DFT-r2SCAN gives tungstia (WO₃) (space group R3̄c, rhombohedral) a bulk modulus B of 52 GPa. As measured, WO3 (P21/c) has a bulk modulus of 27 GPa.
PET-OMAD-S (machine-learned potential) gives SSe₇Ta₂Ti₂ (space group P3m1, trigonal) (remark: doubtful: it includes the strain energy of another functional's geometry) a formation energy from the elements of -1.01 eV/atom.
HSE03 gives pyrochlore scandium pyrosilicate (space group Fd3̄m, cubic) (strained +2.25% in shear between [001] and [110]) a calculated band gap of 5.35 eV.
rev-vdW-DF2 predicts that CuP₂Se₆Y (space group P3̄1c, trigonal) has a cell volume per atom of 24.4 Å^3/atom.
DFT (LDA) gives CCsNS (space group Pbcm, orthorhombic) a me* of 1.09 m₀.
DFT (LDA) gives BaBiO₆P (space group P312, trigonal) a formation energy from the elements of -2.11 eV/atom.
DFT-r2SCAN gives monoclinic Ba₂BiO₆Ta (uniaxially strained by -4.5% along [010]) a cell volume per atom of 15.5 Å^3/atom.
PBEsol+SOC predicts that Al₃CoCu₃Pt (space group P4mm, tetragonal) (using the CoPtNi₃Al₃ cell parameters) has a magnetization M of 0.04 Bohr magnetons per atom.
r2SCAN+D3(BJ) predicts that Ga3Al5N7Sb (space group P3m1) (remark: doubtful: it includes the strain energy of another functional's geometry) has a formation energy from the elements of -1.08 eV/atom.
DFT-PBEsol gives FeNi2 (space group P-3m1) a crystal density of 9.030 g cm⁻³, a mean nearest-neighbour distance of 2.463 Å, an a-axis length of 2.463 Å, a length of lattice vector c of 6.062 Å and an avg. NN distance at the Fe site (12 neighbors) of 2.464 Å. When FeNi2 (awaruite, Pm-3m) is measured, the density is 8.1 g/cm³ (natural mineral, specific gravity, minor Co, S and SiO2).
DD-r2SCANH gives RbInAsH (space group P63mc) a calculated minimum vertical band gap of 1.563 eV.
HSEsol predicts that carbon diselenide (CSe₂) (space group Pa3̄, cubic) (at 1 GPa) has a calculated minimum vertical band gap of 3.023 eV and a hole effective mass (harmonic mean over directions) of 0.894 m₀.